DFT results

crystal & case & theory & remark & result \\
\hline
CH$_{3}$CH$_{2}$OH* → CH$_{3}$CHOH* + H* on W(110) & - & harmonic transition-state theory on RPBE//rev-vdW-DF2 & - & log10 of the forward rate constant in s⁻¹ at 200 °C 4.5; log10 of the forward rate constant in s⁻¹ at 300 °C 5.9; log10 of the forward rate constant in s⁻¹ at 400 °C 6.8; log10 of the reverse reaction rate per site in s⁻¹ at unit coverages and 300 °C 3.6; log10 of the reactive sticking coefficient at 300 °C -8.6 \\
H-transfer step from adsorbed CH2CNC to the Ru(10-15) surface, CH2CNC* → CHCNC* + H* & - & harmonic transition-state theory on rev-vdW-DF2 & this method missed its lab check on barriers & log10 of the forward rate constant in s⁻¹ at 200 °C 5.4; log10 of the forward rate constant in s⁻¹ at 300 °C 6.8; log10 of the forward rate constant in s⁻¹ at 400 °C 7.8; log10 of the reverse reaction rate per site in s⁻¹ at unit coverages and 300 °C 5.0 \\
formation of MoO* and (CH$_{3}$)$_{3}$CN* from MoO((CH$_{3}$)$_{3}$CN)* on the (111)-oriented Mo surface & - & harmonic transition-state theory on optB88-vdW//rev-vdW-DF2 & the same calculation in rev-vdW-DF2 missed its lab check on barriers & log10 of the forward rate constant in s⁻¹ at 200 °C 0.3; log10 of the forward rate constant in s⁻¹ at 300 °C 2.5; log10 of the forward rate constant in s⁻¹ at 400 °C 4.0; log10 of the reverse reaction rate per site in s⁻¹ at unit coverages and 300 °C 8.3 \\
O$_{2}$ dissociation (O$_{2}$* → 2 O*) on Rh(111) with 2.0 preadsorbed CH$_{2}$CHCH$_{2}$ per nm² & 1.01 nm² cell & harmonic transition-state theory on RPBE//rev-vdW-DF2 & - & log10 of the forward rate constant in s⁻¹ at 200 °C 12.1; log10 of the forward rate constant in s⁻¹ at 300 °C 12.3; log10 of the forward rate constant in s⁻¹ at 400 °C 12.4; log10 of the reverse reaction rate per site in s⁻¹ at unit coverages and 300 °C -10.0 \\
the reaction IrF6* → IrF5* + F* on Ir(111) & - & harmonic transition-state theory on RPBE//rev-vdW-DF2 & - & log10 of the forward rate constant in s⁻¹ at 200 °C 7.4; log10 of the forward rate constant in s⁻¹ at 300 °C 8.3; log10 of the forward rate constant in s⁻¹ at 400 °C 8.9; log10 of the reverse reaction rate per site in s⁻¹ at unit coverages and 300 °C 5.3; log10 of the reactive sticking coefficient at 300 °C 0.0 \\
*CNH$_{2}$ → *NH$_{2}$ + *C on δ-Ni$_{2}$Si(100) (Ni-terminated, cell axes b < a < c) & - & harmonic transition-state theory on rev-vdW-DF2 & this method missed its lab check on barriers; the surface itself rearranges & log10 of the forward rate constant in s⁻¹ at 200 °C -0.5; log10 of the forward rate constant in s⁻¹ at 300 °C 1.8; log10 of the forward rate constant in s⁻¹ at 400 °C 3.5; log10 of the reverse reaction rate per site in s⁻¹ at unit coverages and 300 °C 1.3 \\
the reaction Ta(NH)Br4* + H* → Ta(NH)Br3* + HBr* on N-terminated ε-TaN(10-11) & - & harmonic transition-state theory on rev-vdW-DF2 & this method missed its lab check on barriers; only an estimate, as no saddle converged & base-10 logarithm of the per-site forward rate constant in s⁻¹ at 200 °C and unit coverages -4.6; base-10 logarithm of the per-site forward rate constant in s⁻¹ at 300 °C and unit coverages -1.6; base-10 logarithm of the per-site forward rate constant in s⁻¹ at 400 °C and unit coverages 0.5; log10 of the reverse reaction rate per site in s⁻¹ at unit coverages and 300 °C 11.3 \\
the reaction HI* + O* → OH* + I* on Al-terminated θ-CuAl2(001) & - & harmonic transition-state theory on r2SCAN+rVV10//rev-vdW-DF2 & the same calculation in rev-vdW-DF2 missed its lab check on barriers & base-10 logarithm of the per-site forward rate constant in s⁻¹ at 200 °C and unit coverages 11.2; base-10 logarithm of the per-site forward rate constant in s⁻¹ at 300 °C and unit coverages 11.3; base-10 logarithm of the per-site forward rate constant in s⁻¹ at 400 °C and unit coverages 11.4 \\
dissociation of SiHBr* into SiBr* and H* on the Si-terminated TiSi(210) surface (lattice parameters b < c < a) & - & harmonic transition-state theory on r2SCAN+rVV10//rev-vdW-DF2 & the same calculation in rev-vdW-DF2 missed its lab check on barriers & log10 of the forward rate constant in s⁻¹ at 200 °C 8.2; log10 of the forward rate constant in s⁻¹ at 300 °C 9.1; log10 of the forward rate constant in s⁻¹ at 400 °C 9.8; log10 of the reverse reaction rate per site in s⁻¹ at unit coverages and 300 °C 11.1 \\
the reaction MoCl* + H* → Mo* + HCl* on Si-terminated Mo5Si3(110) & - & harmonic transition-state theory on RPBE//rev-vdW-DF2 & the saddle is mainly another motion than the bond's breaking & base-10 logarithm of the per-site forward rate constant in s⁻¹ at 200 °C and unit coverages -11.3; base-10 logarithm of the per-site forward rate constant in s⁻¹ at 300 °C and unit coverages -6.8; base-10 logarithm of the per-site forward rate constant in s⁻¹ at 400 °C and unit coverages -3.7; log10 of the reverse reaction rate per site in s⁻¹ at unit coverages and 300 °C 12.9 \\
reaction cyclo[CH2CH2CHCHCH]* → CpH* + H* on Si-terminated tetragonal MoSi2(112) & - & harmonic transition-state theory on rev-vdW-DF2 & this method missed its lab check on barriers; the surface itself rearranges & log10 of the forward rate constant in s⁻¹ at 200 °C 5.4; log10 of the forward rate constant in s⁻¹ at 300 °C 7.0; log10 of the forward rate constant in s⁻¹ at 400 °C 8.1 \\
the reaction SiN* → N* + Si* on Al-terminated γ-TiAl(110) & - & harmonic transition-state theory on optB88-vdW//rev-vdW-DF2 & the same calculation in rev-vdW-DF2 missed its lab check on barriers & log10 of the forward rate constant in s⁻¹ at 200 °C 10.0; log10 of the forward rate constant in s⁻¹ at 300 °C 10.5; log10 of the forward rate constant in s⁻¹ at 400 °C 10.9; log10 of the reverse reaction rate per site in s⁻¹ at unit coverages and 300 °C 9.4 \\
fragmentation of surface-bound COOH into surface-bound CO and OH on the (001) face of beta-Mo$_{2}$N terminated by molybdenum and nitrogen & - & harmonic transition-state theory on optB88-vdW//rev-vdW-DF2 & the same calculation in rev-vdW-DF2 missed its lab check on barriers & log10 of the forward rate constant in s⁻¹ at 200 °C 12.1; log10 of the forward rate constant in s⁻¹ at 300 °C 12.3; log10 of the forward rate constant in s⁻¹ at 400 °C 12.4; log10 of the reverse reaction rate per site in s⁻¹ at unit coverages and 300 °C 5.6 \\
the reaction Al(CH3CH(CH2)CH3)3* + TiF4* → Al(CH3CH(CH2)CH3)3F* + TiF3* on Al-terminated Al3Ti(110) & - & harmonic transition-state theory on rev-vdW-DF2 & this method missed its lab check on barriers; the saddle is only one stage's, and another may be higher; DFT didn't follow the whole path & base-10 logarithm of the per-site forward rate constant in s⁻¹ at 200 °C and unit coverages -1.2; base-10 logarithm of the per-site forward rate constant in s⁻¹ at 300 °C and unit coverages 1.4; base-10 logarithm of the per-site forward rate constant in s⁻¹ at 400 °C and unit coverages 3.2; log10 of the reverse reaction rate per site in s⁻¹ at unit coverages and 300 °C 3.1 \\
the reaction NCCHO* → CHCN* + O* on Cu(111) & - & harmonic transition-state theory on r2SCAN+rVV10//rev-vdW-DF2 & the same calculation in rev-vdW-DF2 missed its lab check on barriers & log10 of the forward rate constant in s⁻¹ at 200 °C 0.9; log10 of the forward rate constant in s⁻¹ at 300 °C 2.9; log10 of the forward rate constant in s⁻¹ at 400 °C 4.3; log10 of the reverse reaction rate per site in s⁻¹ at unit coverages and 300 °C 0.5; log10 of the reactive sticking coefficient at 300 °C -4.6 \\
surface step NiCl$_{2}$* + SiCl$_{3}$* → NiCl* + SiCl$_{4}$* on the Ni/Si-terminated (111) face of NiSi & - & harmonic transition-state theory on optB88-vdW//rev-vdW-DF2 & the same calculation in rev-vdW-DF2 missed its lab check on barriers; a lower minimum lies just before the saddle; further bonds break past the saddle & base-10 logarithm of the per-site forward rate constant in s⁻¹ at 200 °C and unit coverages 5.0; base-10 logarithm of the per-site forward rate constant in s⁻¹ at 300 °C and unit coverages 6.5; base-10 logarithm of the per-site forward rate constant in s⁻¹ at 400 °C and unit coverages 7.5 \\
the reaction SiCl2N(CH3)2* → N(CH3)2* + SiCl2* on Si-terminated C54-TiSi2(111) & - & harmonic transition-state theory on rev-vdW-DF2 & this method missed its lab check on barriers & log10 of the forward rate constant in s⁻¹ at 200 °C 6.7; log10 of the forward rate constant in s⁻¹ at 300 °C 8.0; log10 of the forward rate constant in s⁻¹ at 400 °C 8.9; log10 of the reverse reaction rate per site in s⁻¹ at unit coverages and 300 °C 10.6 \\